Calculated properties

Formula	Symmetry	Method	Remark	Mixing energy relative to Cu3SbSe4 and Au3SbSe4 in the I-42m structure [meV/atom]
Cu2AuSbSe4	No. 121	DFT-LDA	doubtful: it includes the strain energy of another functional's geometry	4.069
CuAu2SbSe4	No. 82	r²SCAN	doubtful: the cell and its end members may not have kept one structure	0.182